First-principles data

## MgO in Fm-3m, Hf on Mg's site, charge +2
r²SCAN results
Hf displacement from the ideal lattice site: 0.00 Å

## H2O/2OH defect from one additional water molecule in amorphous In-Ga-Zn-O (cation composition 1:3:2), at a site beside a void where it rests at charge 0 as two hydroxyls, with O bonded to Ga at 1.86 Å, Zn at 1.94 Å, and O bonded to Ga at 1.87 Å
DD-PBE0 results
remark: a learned potential made the glass; not checked against measurements, and a related check on crystals missed; one site in one model
energy difference ΔE (two hydroxyls minus intact molecule): -0.41 eV

## one Y atom on free-standing pristine graphene
rev-vdW-DF2 on r2SCAN+rVV10 geometries results
remark: the same calculation in r2SCAN+rVV10 missed its lab check
binding energy at the most stable site, relative to the free atom (positive = bound): 1.70 eV
energy of the transition state for crossing the sheet, with the free atom as zero: 6.76 eV

## CrB-type scandium monosilicide in Cmcm
r²SCAN results
remark: not checked against measurements
EPC constant λ: 0.240
electron–phonon transport coupling parameter λ$_{tr}$ for current along a: 0.258
transport e-ph coupling strength in the b direction, λ$_{tr}$,b: 0.245
transport electron-phonon coupling constant λ$_{tr}$ along c: 0.287
logarithmic mean phonon energy, ω$_{log}$: 28.2 meV

## Mg dopant on the Zr site at the 180° (010) domain wall in orthorhombic Pca2_1 ZrO$_{2}$, opposite tetragonal-mode signs in the two domains, no polar-layer offset (locally Pbca), q = -2, defect at nonpolar parent coordinates (0, 0, 0), 54 Å² of DW per defect
r2SCAN+rVV10 results
minimum bond length at Mg in the minimum-energy configuration at the domain wall: 2.05 Å
q$_{Bader}$(Mg) at the most stable domain-wall site: 1.78 e
d$_{min}$(Mg) in the preferred domain: 2.05 Å
Bader charge of Mg in its preferred domain: 1.78 e

## an O vacancy near the interface of SiO2 on GaN(1-100), 1.4 Å into the amorphous SiO2 from interface 2, at a site bonded to 2 Si, Fermi level at the VBM of GaN, against O2 molecules
HSE06 results
remark: one site in one model; not checked against measurements
formation energy, charge state +2: 2.00 eV
formation energy, charge state +1: 4.02 eV
formation energy, charge state 0: 5.19 eV

## In_Hf point defect close to the interface of amorphous HfO$_{2}$ on amorphous InGaZn$_{4}$O$_{7}$, layer: amorphous HfO$_{2}$, distance from interface 1: 1.1 Å, bonded atoms: 7 O
r²SCAN results
remark: one site in one model; shallow levels aren't counted
stable charge state across the a-InGaZn$_{4}$O$_{7}$ band gap: -1 e

## interstitial H in a stack of amorphous Ta2O5 between TiN(001) electrodes, 5.7 Å from the electrode's outer plane at interface 1, in the amorphous Ta2O5, 8.6×10¹³ per cm²
HSE06 results
remark: one site in one model; includes a wider rearrangement of the stack; only one void was searched; not checked against measurements
E$_{f}$ at the electrode's E$_{F}$ (H$_{2}$ molecule reference): 0.18 eV

## Al(C$_{2}$H$_{5}$)$_{3}$ on the Al-terminated CuAl$_{2}$(001) slab (θ phase, initial Cl adatom density 8.2 per nm²), simulation cell of 1.46 nm² in the surface plane
optB88-vdW//rev-vdW-DF2 results
remark: a rough estimate, and no saddle
energy cost of forcing the molecule through the layer, with respect to the gas: -0.09 eV

## the aqueous cleavage of the Si-O bond of Si(CH3)3-OSiH3 (a cluster model of a low-k organosilicate) by acetic acid, 3 further explicit waters, etchant at 1 mol/L, associative path
LC-ωPBE-D3(BJ)/SMD//B3LYP-D4 results
remark: this method missed its lab check; the change with temperature is unreliable
decadic logarithm of the Eyring–Polanyi rate per bond in s⁻¹ at 80 °C with etchant at 1 mol dm⁻³: -6.3

## an adlayer of SiCl on Si-terminated C49-TiSi2(021) (axes a < c < b), 1.36 nm² cell
rev-vdW-DF2 results
remark: not checked against measurements
coverage-dependent average formation energy per adsorbate, θ = 0.7 nm⁻², relative to SiH$_{4}$, HCl and H$_{2}$ in the gas phase: -1.55 eV
coverage-dependent average formation energy per adsorbate, θ = 3.7 nm⁻², relative to SiH$_{4}$, HCl and H$_{2}$ in the gas phase: -1.37 eV
coverage-dependent average formation energy per adsorbate, θ = 7.4 nm⁻², relative to SiH$_{4}$, HCl and H$_{2}$ in the gas phase: -1.31 eV
coverage-dependent average formation energy per adsorbate, θ = 8.8 nm⁻², relative to SiH$_{4}$, HCl and H$_{2}$ in the gas phase: -1.15 eV
coverage-dependent average formation energy per adsorbate, θ = 11.1 nm⁻², relative to SiH$_{4}$, HCl and H$_{2}$ in the gas phase: -0.97 eV

## dissociative electron attachment to gas-phase ScF$_{3}$ yielding ScF$_{2}$⁻ + F
B2GP-PLYP-D3(BJ)//ωB97X-D3(BJ) results
remark: not checked against measurements
thermochemical onset at 0 K: 5.66 eV

## cubic boron arsenide, substitutional O on the As site, defect charge +1, O in a relaxed off-site position, scattering by free carriers excluded
PBEsol (partly with r2SCAN force constants) + T-matrix and Boltzmann transport results
remark: the same calculation in r2SCAN missed its lab check on dopants that give free carriers; from a small supercell, whose images affect the defect strongly
critical defect concentration for a 10% drop in κ$_{L}$ at 300 K: 3.3e+17 cm^-3
critical defect concentration for a 50% drop in κ$_{L}$ at 300 K: 3.3e+18 cm^-3

## H-covered Si(001)-2×1 with unrebonded SB steps, reaction SiHCl3(g) + H* → SiHCl2* + HCl(g) (exchange with a surface group; the two bonds swap partners) at a surface Si atom at a step's edge, 4.73 nm² slab cell
transition-state theory on ωB97M-V//r2SCAN+rVV10 results
remark: not checked against measurements
log₁₀ of the rate of crossing the barrier from the gas, per free site, in s⁻¹, at p = 1 Torr and T = 400 °C: -15.3
log₁₀ of the rate of crossing the barrier from the gas, per free site, in s⁻¹, at p = 1 Torr and T = 600 °C: -11.3
log₁₀ of the rate of crossing the barrier from the gas, per free site, in s⁻¹, at p = 1 Torr and T = 800 °C: -8.7
log₁₀ of the rate of crossing the barrier from the gas, per free site, in s⁻¹, at p = 1 Torr and T = 1000 °C: -6.9
lg(k/s⁻¹), adsorbed state → TS, at 400 °C: -6.8
lg(k/s⁻¹), adsorbed state → TS, at 600 °C: -2.3

## perovskite-type SrTiO$_{3}$/CaTiO$_{3}$ superlattice with (111) interfaces, repeat unit of 2 + 2 cation layers, cell fully relaxed in P$\bar{1}$, pseudocubic a, b, c from shortest to longest
LDA results
remark: not checked against measurements; functionals disagree on whether it's polar; omits the quantum motion that keeps real SrTiO3 non-polar
P$_{ion}$ (formal charges): 0.0 μC cm⁻²

## a free-standing (111) film of 4 cation layers cut from monoclinic (P21/c) Hf0.5Zr0.5O2, Hf and Zr in alternate planes, bare
HSE06 on r2SCAN+rVV10 geometries results
remark: not checked against measurements; the k-mesh can miss a band edge
E$_{vac}$ − E$_{VBM}$ averaged over both surfaces: 7.82 eV
electron affinity E$_{vac}$ − E$_{C}$ (avg. of both sides): 2.38 eV
theoretical energy gap (counting any surface states): 5.5 eV

## cubic SiC (3C, F-43m) doped with 4.5×10²⁰ cm⁻³ Te (0.926% of the C sites), periodic charge-neutral doping, pristine r2SCAN lattice constants, SOC not included
LAK on r2SCAN geometries results
remark: the same calculation in HSE06 missed its lab check
rigid-band conductivity effective mass of the pure host at the same free-electron density: 0.358 m_e
unscreened Drude plasma frequency of the pure host with equivalent rigid-band electron doping: 1.86 eV

## reaction Mo(EtCp)* + O* → Mo(cyclo[C(CH2CH2)CHCHCHCH])* + OH* on Mo(110)
harmonic transition-state theory on r2SCAN+rVV10//rev-vdW-DF2 results
remark: the same calculation in rev-vdW-DF2 missed its lab check on barriers
common logarithm of the rate constant of the forward reaction in s⁻¹ per site, at 200 °C and unit coverages: -7.1
common logarithm of the rate constant of the forward reaction in s⁻¹ per site, at 300 °C and unit coverages: -3.7
common logarithm of the rate constant of the forward reaction in s⁻¹ per site, at 400 °C and unit coverages: -1.3
log10 of the reverse rate constant in s⁻¹ at 300 °C, per site at unit coverages: 1.8

## gaseous GaH2(NHMe), name: dihydrido(methylamido)gallium
PBE0-D3(BJ)//ωB97X-D3(BJ) results
remark: not checked against measurements; the ion is at best metastable
electron affinity E(optimized neutral) − E(optimized anion): -0.07 eV
anion vertical electron detachment energy (VEDE): 0.66 eV

## first transition state in the aqueous cleavage of the Si-Si bond of Si(OH)3-SiH3 (a cluster model of silicon) by OH⁻ with N(CH3)4⁺, 3 further explicit waters, etchant at 1 mol/L, its parts already together, associative path; at this point: Si-O forms
ωB97M-V/SMD//B3LYP-D4 results
WBI(Si–Si_leaving): 0.88
IAO atomic charge at the Si centre: 1.53 e
IAO charge on the leaving Si: 0.26 e
Wiberg bond index of the forming Si–O bond: 0.19

## gas-phase reaction W(NEtMe)6 → W(NEtMe)5 + NEtMe
PBE0-D3(BJ) results
remark: not checked against measurements
reaction enthalpy for bond cleavage at 298 K: 189.0 kJ mol⁻¹
ΔS$_{rxn}$ at 298 K and 1 bar: 255 J/(mol K)

## MoO$_{2}$F$_{2}$ + HI → MoO$_{2}$FI + HF TS (protolysis, gas phase), singlet-state reaction
ωB97X-D3(BJ) results
length of the forming H–F bond: 1.37 Å
Mayer bond order of the forming H-F bond: 0.22

## the aqueous reaction H2O + SiH(SiH3)3 → Si(OH)(SiH3)3 + H2, undissociated molecules at 1 mol/L in pure water, no explicit solvent
DLPNO-CCSD(T)/CBS//B3LYP-D4 plus ωB97M-V/SMD solvation results
remark: checked against only a few measurements
Gibbs free energy change for the reaction at 25 °C: -31.4 kJ mol⁻¹

## amorphous HfO$_{2}$ with 6.7 OH/nm², tetrakis(dimethylamido)hafnium adsorbed on a full inhibitor layer of hexafluoroacetylacetone (enol) (bound by Hhfac + OH* → C5HO2F6* + H2O; 2.5 per nm²), supercell area 1.19 nm², p$_{gas}$ = 10 Pa
transition-state theory on HSE06-D3(BJ)//r2SCAN+rVV10 results
remark: not checked against measurements; one patch of a glass that a learned potential made; with estimated vibrations
log10 of the equilibrium site occupancy (fraction of sites) by the intact molecule at 250 °C, neglecting reactions: -10.5